r2SCAN+rVV10 gives MgCdSTe [Pmm2, No. 25] (remark: doubtful) a directional harmonic mean hole mass ⟨1/mh*⟩⁻¹ of 0.412 mₑ.

rSCAN gives SnSiO₄ [C2, No. 5] a directional harmonic mean hole mass ⟨1/mh*⟩⁻¹ of 1.943 mₑ.

PBEsol+D3(BJ) gives Bi₂Sb₂Se₃Te₂S [Pm, No. 6] (remark: doubtful: the gap is so narrow that the bands may be inverted) a directional harmonic mean hole mass ⟨1/mh*⟩⁻¹ of 0.122 mₑ.

DFT (PBE) gives CsK₃Ag₂Bi₂ [Pm, No. 6] (remark: doubtful) a directional harmonic mean hole mass ⟨1/mh*⟩⁻¹ of 2.099 mₑ.

DFT (PBE) predicts that Na₄Zn₂SnGeO₈ [P-1, No. 2] (remark: doubtful) has a directional harmonic mean hole mass ⟨1/mh*⟩⁻¹ of 2.056 mₑ.

PBE+D3(BJ) predicts that a 2D sheet of Hf₂SnS₃Se₃ [Cm, No. 8] (2-layer-thick film) has a directional harmonic mean hole mass ⟨1/mh*⟩⁻¹ of 0.229 mₑ.

r2SCAN+D3(BJ) gives a 2D sheet of W₄Se₇S [R3m, No. 160] (2-layer-thick film) a directional harmonic mean hole mass ⟨1/mh*⟩⁻¹ of 1.173 mₑ.

PBEsol+D3(BJ) gives MgBe₃O₄ [Cm, No. 8] (remark: doubtful) a directional harmonic mean hole mass ⟨1/mh*⟩⁻¹ of 1.496 mₑ.

DFT (PBE) gives SnGe4Te5 [Cm] (remark: doubtful: the gap is so narrow that the bands may be inverted) a directional harmonic mean hole mass ⟨1/mh*⟩⁻¹ of 0.066 mₑ.

DFT (PBEsol) predicts that MgZnSnSiO₆ [R3, No. 146] has a directional harmonic mean hole mass ⟨1/mh*⟩⁻¹ of 2.872 mₑ and a ΔH_mix relative to Zn₂SnSiO₆ (R3) and Mg₂SnSiO₆ (R3) of -5.339 meV/atom.

GFN1-xTB (tight binding) gives B₄P₃N [P-43m, No. 215] a directional harmonic mean hole mass ⟨1/mh*⟩⁻¹ of 0.313 mₑ, a VRH shear modulus G of 159.8 GPa, a VRH-averaged elastic modulus E of 376.8 GPa, a maximum zone-centre phonon frequency ω_max of the modelled cell of 831.2 cm^-1 and a ΔH_mix relative to BN (F-43m) and BP (F-43m) of 303.8 meV/atom.

DFT (r2SCAN) predicts that ScInAl₂O₆ [Cm, No. 8] (remark: doubtful) has a directional harmonic mean hole mass ⟨1/mh*⟩⁻¹ of 3.572 mₑ.

DFT-LDA gives a 2D sheet of orthorhombic germanium(II) sulfide [Pnma, No. 62] (4-layer-thick film) (remark: doubtful) a directional harmonic mean hole mass ⟨1/mh*⟩⁻¹ of 0.370 mₑ.

PBE+D3(BJ) gives LuGaO₃ [C2/m, No. 12] a directional harmonic mean hole mass ⟨1/mh*⟩⁻¹ of 1.220 mₑ.

DFT (PBEsol) predicts that MgCdZn₂O₄ [Amm2, No. 38] has a directional harmonic mean hole mass ⟨1/mh*⟩⁻¹ of 0.476 mₑ, a VRH shear modulus G of 26.55 GPa and a VRH-averaged elastic modulus E of 73.91 GPa.

DFT (PBE) gives YInAl6O12 [P1] (remark: doubtful) a directional harmonic mean hole mass ⟨1/mh*⟩⁻¹ of 3.464 mₑ.

PBE+D3 predicts that a 2D sheet of In₂SeS [P3m1, No. 156] (3-layer-thick film) has a directional harmonic mean hole mass ⟨1/mh*⟩⁻¹ of 2.034 mₑ.

DFT (PBEsol) gives pyrochlore Lu2Zr2O7 [Fd-3m] a directional harmonic mean hole mass ⟨1/mh*⟩⁻¹ of 1.221 mₑ, a VRH shear modulus G of 92.03 GPa, a VRH-averaged elastic modulus E of 235.6 GPa, an elastic stiffness constant C11 of 321.5 GPa, an elastic stiffness constant C12 of 107.1 GPa and an elastic stiffness constant C44 of 83.11 GPa.

PBE+D3(BJ) predicts that GeS2 [P42/nmc] (remark: doubtful) has a directional harmonic mean hole mass ⟨1/mh*⟩⁻¹ of 1.187 mₑ.

r2SCAN+D3(BJ) gives InAl₂N₃ [Cmc2₁, No. 36] a directional harmonic mean hole mass ⟨1/mh*⟩⁻¹ of 0.677 mₑ.

DFT (PBE) gives Sn3SiSSe7 [P1] (remark: doubtful) a directional harmonic mean hole mass ⟨1/mh*⟩⁻¹ of 0.670 mₑ.

GLLB-SC gives a 2D sheet of YInSSe₂ [R3m, No. 160] (3-layer-thick film) a directional harmonic mean hole mass ⟨1/mh*⟩⁻¹ of 0.700 mₑ.

optB88-vdW predicts that InGaS₂ [P6₃mc, No. 186] has a directional harmonic mean hole mass ⟨1/mh*⟩⁻¹ of 0.337 mₑ.

r2SCAN+D3(BJ) gives WMoTe₄ [Cm, No. 8] a directional harmonic mean hole mass ⟨1/mh*⟩⁻¹ of 1.342 mₑ.